crystal; space group; system; theory; result
SnIn₂ZnO₆; Ibca, orthorhombic; partner: Ag(111); a learned potential, on a structure that it relaxed and DFT didn't; "adhesion work with the silver (111) surface predicted by a machine-learned interatomic potential on its own optimized geometry, without DFT optimization 0.91 J/m^2; wetting ratio with Ag(111) from a machine-learned potential (structure relaxed with that potential, not with DFT) 0.37; γ_int with Ag(111) (MLIP energy and relaxation, not DFT-relaxed) 1.49 J/m^2"
CdCl₂(0001) (R-3m) grown on Si(111) (Fd-3m); -; -; r2SCAN+rVV10 with HSE06 band edges; "valence band step from the substrate to the film -3.67 eV; conduction band step from the substrate to the film 0.0746 eV"
Fm-3m GeTe(111) on I41/amd CaCrO4(100); -; -; r2SCAN+rVV10 with HSE06 band edges; "valence band step from the substrate to the film 3.67 eV; conduction band step from the substrate to the film 0.392 eV"
Fm-3m SrSe(100) on F-43m ZnTe(110); -; -; r2SCAN+rVV10 with HSE06 band edges; "valence band step from the substrate to the film -0.520 eV; conduction band step from the substrate to the film 0.386 eV"